{"compound": "CsLiSnBr4Cl2", "space_group": "C2", "method": "DFT-HSE06", "lattice constant a [Å]": 6.824, "lattice constant b [Å]": 11.99, "lattice constant c [Å]": 8.047, "density [g/cm³]": 3.276, "mean distance to the nearest neighbour [Å]": 2.649, "β of the conventional cell [°]": 92.35}
{"compound": "CsCo2P2", "space_group": "#139", "system": "-0.8% [001] uniaxial strain", "method": "DFT (LDA)", "density of states within about 0.2 eV of the Fermi level [states/eV per atom]": 0.537}
{"compound": "Ca2Zn2SiGe", "space_group": "#187", "method": "DFT-HSE06", "volume [Å³ per atom]": 21.7}
{"compound": "HgHfI6", "space_group": "R-3", "method": "DFT-PBEsol", "elastic Debye temperature [K]": 101.5}
{"compound": "V2AuC", "space_group": "#166", "method": "PBEsol+DMFT", "computed band gap [eV]": 0.00}
{"compound": "Mg2Zn3O5", "space_group": "#44", "method": "DFT-HSE06", "volume [Å³ per atom]": 11.9}
{"compound": "Ti3RuAl2", "space_group": "#123", "method": "DFT-HSE06", "density of states within about 0.2 eV of the Fermi level [states/eV per atom]": 0.828, "elastic constant C11 [GPa]": 250.7, "elastic constant C12 [GPa]": 77.75, "elastic constant C13 [GPa]": 129.2, "elastic constant C33 [GPa]": 104.1, "elastic constant C44 [GPa]": -59.12}
{"compound": "Si4C3Ge", "space_group": "#121", "system": "at a pressure of 2.5 GPa", "method": "PBEsol+D3", "remark": "doubtful: the gap is so narrow that the bands may be crossed or inverted", "computed band gap [eV]": 0.03}
{"compound": "Cu3Au-type Mn3Ge", "system": "(001) in-plane biaxial strain of -2%", "method": "PET-OMat-S (machine-learned potential)", "lowest optical phonon at the zone centre (negative if imaginary) [cm⁻¹]": 194.6}
{"compound": "Zr4RuPd", "space_group": "#123", "method": "rev-vdW-DF2", "density of states within about 0.2 eV of the Fermi level [states/eV per atom]": 0.842}
{"compound": "CuAl4", "space_group": "R-3m", "method": "SevenNet-l3i5 (machine-learned potential)", "remark": "without LO-TO splitting", "top optical phonon [cm⁻¹]": 314}
{"compound": "Ca4ZnCdAs4", "space_group": "#8", "method": "DFT-HSE06", "computed smallest direct gap [eV]": 1.702}
{"compound": "GaN", "system": "under +4.5% shear between [0001] and [1-100]", "method": "GFN1-xTB (tight binding)", "energy relative to the unstrained cell [meV/atom]": 3.455, "shear stress [GPa]": 1.893}
{"compound": "CsLaSeTe", "space_group": "#160", "method": "DFT-PBEsol", "volume [Å³ per atom]": 38.2}
{"compound": "ZrNi2P2", "space_group": "#139", "system": "(100) in-plane biaxial strain of +1%, no out-of-plane cell relaxation", "method": "MS-B86bl", "computed band gap [eV]": 0.00}
{"compound": "ZrAl2", "space_group": "#191", "method": "DFT-PBEsol", "lowest optical phonon at the zone centre (negative if imaginary) [cm⁻¹]": 141.0}
{"compound": "ZrSn2S2Se4", "space_group": "#156", "system": "+1.2% [0001] uniaxial strain", "method": "HSE06+D3(BJ)", "lowest optical phonon at the zone centre (negative if imaginary) [cm⁻¹]": 23.53}
{"compound": "Y6AlCr2N3", "space_group": "#12", "method": "DFT-PBEsol", "remark": "not the ground state", "bulk modulus [GPa]": 74}
{"compound": "orthorhombic WP", "system": "-2% [100] uniaxial strain", "method": "DFT-HSE06", "computed band gap [eV]": 0.00, "measured": "unstrained WP (B31, Pnma): band gap = 0 eV (a metal, no gap)"}
{"compound": "CaBeZnTe3", "space_group": "P3m1", "method": "DFT-r2SCAN", "hole mass (harmonic mean over directions) [m_e]": 0.480}
{"compound": "chalcopyrite AgAlS2", "system": "at a pressure of 1.5 GPa", "method": "DFT-r2SCAN", "change in volume [%]": -2.018}
{"compound": "Nb4Mo", "space_group": "I4/m", "system": "-0.5% biaxial strain in the (001) plane", "method": "DFT-r2SCAN", "remark": "without LO-TO splitting", "top optical phonon [cm⁻¹]": 221}
{"compound": "Zn4PbGeO8", "space_group": "#216", "method": "PET-MAD-S 1.6 (machine-learned potential)", "bulk modulus [GPa]": 163}
{"compound": "LaNiBi", "space_group": "P63/mmc", "system": "on the lattice of LaNiSb", "method": "DFT-PBEsol", "density of states within about 0.2 eV of the Fermi level [states/eV per atom]": 0.537, "largest spin moment on one atom [μB]": 0.000}